Calculated properties

According to DFT-HSE06, La2BCl (space group R-3m) has an electronic density of states near the Fermi level (within about 0.2 eV) of 0.568 states/eV per atom, an average Fermi velocity of 1.691 10⁵ m/s, a modulus of rigidity (Hill average) of 26.09 GPa, a VRH-averaged elastic modulus E of 65.71 GPa, an elastic modulus C11 of 93.82 GPa and an elastic modulus C12 of 35.66 GPa.
At the M06-SX level, BaCuSi2 (space group R-3m) shows an electronic density of states near the Fermi level (within about 0.2 eV) of 0.262 states/eV per atom.